crystal & space group & system & theory & remark & conduction-band effective mass [m_e] \\
\hline
KNaNb2O6 & R3m & +3.6% shear strain between [0001] and [1-100] & DFT (PBE) & - & 0.64 \\
SnCdO$_3$ & R32, No. 155 & -1.5% biaxial strain in the (11-20) plane & DFT (PBE) & - & 0.15 \\
InAl$_5$Te$_3$Se$_3$ & - & two-dimensional structure, +2% biaxial strain in its plane & r2SCAN meta-GGA & - & 0.28 \\
cubic perovskite HfSrO$_3$ & - & - & rSCAN & - & 0.48 \\
Sn$_2$LaKO$_6$ & I-42m, No. 121 & -2.25% biaxial strain in the (001) plane, other dimensions held & PBEsol+D3 & - & 0.31 \\
Ge$_2$SiN$_4$ & P2$_1$/m, No. 11 & +3% uniaxial strain along [001], other dimensions held & DFT (PBE) & - & 0.31 \\
MoSe$_2$ & - & two-dimensional structure, -1.2% uniaxial strain in its plane, at right angles to a shortest lattice vector & DFT (PBE) & - & 0.56 \\
PbHgSe2 & - & sheet, -0.75% biaxial strain in its plane & WC & - & 0.05 \\
SnK$_5$As$_3$ & P2$_1$/c, No. 14 & -0.5% biaxial strain in the (001) plane & mBJ & - & 0.39 \\
TaScSn$_2$O$_6$ & Fm-3m, No. 225 & at 5 GPa & LAK & - & 0.28 \\
InGa3P4 & R3m & +3% biaxial strain in the (0001) plane, other dimensions held & MS2 & - & 0.13 \\
ScBN$_2$ & R3m, No. 160 & - & RPBE & - & 1.38 \\
ZrHfBa$_2$O$_6$ & P4/mmm, No. 123 & -0.8% biaxial strain in the (110) plane & DFT (PBEsol) & - & 0.48 \\
CdAl4O7 & C2/c & +2.4% uniaxial strain along [100], other dimensions held & DFT (PBEsol) & - & 0.39 \\
GeSi$_3$O$_8$ & C2, No. 5 & +2.4% biaxial strain in the (001) plane, other dimensions held & DFT (PBEsol) & - & 0.61 \\
NaYbSe2 & R-3m & - & DFT (PBE) & - & 0.50 \\
CaH$_4$ZnO$_4$ & - & two-dimensional structure, -1% biaxial strain in its plane & rev-vdW-DF2 & - & 0.48 \\
Ga$_2$InN$_3$ & Cm, No. 8 & -2% uniaxial strain along [010] & DFT (PBEsol) & - & 0.09 \\
Na2CO3 & C2/m & - & r2SCAN meta-GGA & - & 0.62 \\
α-NaS & P-62m, No. 189 & +1% biaxial strain in the (0001) plane & DFT-LDA & - & 0.36 \\
BeCd2PbSe4 & Pmm2 & - & GLLB-SC & - & 0.22 \\
LuLaSe$_3$ & C2/m, No. 12 & - & r2SCAN meta-GGA & doubtful & 0.43 \\
W$_4$Se$_5$Te$_3$ & Cm, No. 8 & +0.75% uniaxial strain along [001] & PBE+D3(BJ) & doubtful: the k-points may have missed a band edge, or a crossing of bands & 0.47 \\
Li2TiMoO6 & Pmm2 & - & r2SCAN meta-GGA & doubtful & 0.74 \\
InAl2P2As & P3m1 & - & DFT (PBEsol) & - & 0.34 \\
WSSe & P3m1, No. 156 & +0.75% uniaxial strain along [11-20] & PBE+D3(BJ) & - & 0.44 \\
CaMg2Bi2 & P-3m1 & - & DFT (PBEsol) & - & 0.04 \\
Cs2NaScCl6 & P4/mmm & at 8 GPa & r2SCAN meta-GGA & doubtful & 1.57 \\
Sn$_3$HfO$_8$ & Cmmm, No. 65 & - & optB88-vdW & - & 0.27 \\
Ga$_3$PAs$_2$ & P6$_3$mc, No. 186 & -0.8% biaxial strain in the (10-10) plane & DFT (PBEsol) & - & 0.15 \\
MgGeZn$_2$O$_4$ & Cm, No. 8 & - & DFT-LDA & - & 0.66 \\
InSc$_2$Ga$_3$N$_6$ & P3m1, No. 156 & - & DFT-LDA & - & 0.25 \\